formula	system	functional	remark	result
clean W(110)	MoCl5 adsorbed on a full inhibitor layer of N,N-dimethylaniline (bound by PhNMe2 → C8H10N* + ½ H2; 2.0 per nm²), 1.48 nm² supercell, gas pressure 10 Pa	transition-state theory on rev-vdW-DF2//r²SCAN+rVV10	not checked against measurements; the adsorbed precursor is ionized, so this holds only at about one per cell; with estimated vibrations	log10 of the fractional coverage of physisorbed or chemisorbed intact molecules in equilibrium with the gas at 400 °C, not counting reactions 0.0
oxygen vacancy occupied by two hydrogen atoms in low-density amorphous InGaZnO₄ (4.75 g/cm³)	-	HSE06 (relaxed in HSE06)	a learned potential made the glass; not checked against measurements	standard deviation over sites of the reaction energy per H for filling the vacancy from H₂ gas, charge state 0 empty and 0 filled, Fermi level at the CBM 0.22 eV; standard deviation over sites of the reaction energy per H for filling the vacancy from H₂ gas, charge state +2 empty and 0 filled, Fermi level at the CBM 0.36 eV
monoclinic (P21/c) Hf0.5Zr0.5O2 with Lu on 6.25% of the cation sites and compensating vacancies on 1.56% of the O sites	clamped to the polar phase's (111) plane at +2% biaxial strain, in its own lowest orientation, one quasi-random Hf15Zr15Lu2O63 cell	LDA	not checked against measurements	smallest pseudocubic lattice constant 4.925 angstrom; length of the middle pseudocubic axis 5.074 angstrom; maximum pseudocubic lattice parameter 5.280 angstrom
an adatom of Au on the Se face on free-standing monolayer MoSSe (Janus 2H)	-	rev-vdW-DF2	-	lowest-energy charge state for a mid-gap Fermi level 0.00 e
amorphous In-Ga-Zn oxide (In:Ga:Zn = 3:1:2)	O atom (bonded to 3 In and 1 Zn; 3.35 Å from the defect) (the lower in coupling of 2 such) at interstitial H (charge -1; as a hydroxyl; nearest metals Zn at 2.4 Å, Zn at 2.4 Å, Zn at 2.5 Å, In at 2.8 Å and In at 2.9 Å)	HSE06 on r²SCAN geometries	such values missed their lab check; a learned potential made the glass; metals trap two of the electrons, and in HSE06 such forms are almost never as stable as charge +1	¹⁷O quadrupolar coupling constant C_Q -3.13 MHz
Ga/F co-substituted polar orthorhombic ZrO₂, Ga at 12.5% of the cation sublattice and F at 6.25% of the anion sublattice	no applied stress, one SQS realization with cell contents Zr₂₈Ga₄O₆₀F₄	LDA	not checked against measurements	average high-frequency dielectric constant ε_∞ 5.22
gaseous P(SiH3)2⁺	singlet, rearranged, cation of: bis(silyl)phosphorus	ωB97X-D3(BJ)	-	zero-point energy 1.420 eV
otherwise H-covered (112̄0) surface of 4H-SiC	reaction C2H5* → H* + C2H4(g) (β-hydride elimination; the group's β H atom goes to the Si atom that bore the alkyl) at two bonded surface atoms (Si-C2H5 and C-H), 1.07 nm² supercell	r²SCAN+rVV10	-	H–Si distance for the bond formed in the reaction, in the product 1.49 angstrom
polar orthorhombic (Pca21) Hf₀.₅Zr₀.₅O₂ with Ti on 6.25% of the cation sites	(001) film, -3% biaxial strain, one Hf₁₅Zr₁₅Ti₂O₆₄ SQS	r²SCAN+rVV10	-	effective coordination number (ECN) of Ti 6.3; mean Ti bond length 2.013 angstrom; effective coordination number (ECN) of Hf 6.8; mean Hf bond length 2.107 angstrom; effective coordination number (ECN) of Zr 6.7; mean Zr bond length 2.118 angstrom
aqueous cleavage of the Si-O bond of Si(OSi(OH)3)(OH)2-OSi(OH)3 (a cluster model of SiO2) by HF with H3O⁺	3 extra explicit H2O, [preassociated etchant] = 1 M, associative mechanism	PBE0-D3(BJ)/SMD//B3LYP-D4	this method missed its lab check	ΔG(separated reactants → reactant complex) at 25 °C 8.2 kJ/mol; free energy of TS1 (Si–F formation with H transfer) relative to the isolated reactants at 25 °C 54.0 kJ/mol; free energy of intermediate 1 (adduct) at 25 °C with respect to the separated reactants 25.4 kJ/mol; free energy of intermediate 2 (an adduct) with respect to the isolated reactants at 25 °C 45.0 kJ/mol; Gibbs energy ΔG at 25 °C of the third intermediate (an adduct) referenced to infinitely separated reactants 39.8 kJ/mol; TS4 Gibbs energy ΔG referenced to the separate reactants at 25 °C (Si–O bond rupture) 41.7 kJ/mol
gas-phase reaction AlMeCl2(AsH3) → AlMeCl2 + AsH3	-	PBE0-D3(BJ)	-	d_reactant(Al-As), leaving ligand 2.631 angstrom; total Wiberg-Mayer bond order to the leaving ligand 0.47; relaxed stretching force constant of the bond being broken 49 N/m; Bader fragment charge of the leaving ligand before dissociation 0.05 e; electronic bond dissociation energy without fragment relaxation 82 kJ/mol
m-HfO₂ (1̄11) slab in vacuum (P21/c, 5 cation layers)	after adsorption of 1 HF per 44 Å² on each of the two surfaces	r²SCAN+rVV10	not checked against measurements; sensitive to the arrangement of H	interlayer spacing between cation layers 1 and 2 (numbered from the surface with the higher vacuum level) 3.141 angstrom; interlayer spacing between cation layers 2 and 3 (numbered from the surface with the higher vacuum level) 3.146 angstrom; interlayer spacing between cation layers 3 and 4 (numbered from the surface with the higher vacuum level) 3.141 angstrom; interlayer spacing between cation layers 4 and 5 (numbered from the surface with the higher vacuum level) 3.119 angstrom
pair of neutral P and Ga atoms in vacuum	lowest electronic state found, relative to the separated-atom limit	scalar-relativistic LDA	not checked against measurements	two-body interaction energy at 0.2 Å separation 8811.2 eV; two-body interaction energy at 0.25 Å separation 5505.8 eV; two-body interaction energy at 0.3 Å separation 3577.0 eV; two-body interaction energy at 0.35 Å separation 2403.2 eV; two-body interaction energy at 0.4 Å separation 1678.0 eV; two-body interaction energy at 0.45 Å separation 1215.4 eV
gaseous pyridazine	-	ωB97X-D3(BJ)	-	zero-point energy 2.098 eV
conversion of aqueous [Sn(H₂O)₅]²⁺ to [Sn(OH)(H₂O)₃]⁺ and H⁺ accompanied by loss of one H₂O	-	r²SCAN-D4/SMD//B3LYP-D4 with 12 explicit outer waters	the same calculation in ωB97M-V/SMD missed its lab check; the method's mean absolute error on like measurements is 2.6 log units	dissociation constant (pKa, 25 °C) 2.0
gas-phase MnI(CO) fragmenting into Mn(CO) and atomic iodine	-	CCSD(T)//ωB97X-D3(BJ)	not checked against measurements; spin-contaminated; a ligand is only loosely held, with no true bond	0 K bond dissociation energy 2.55 eV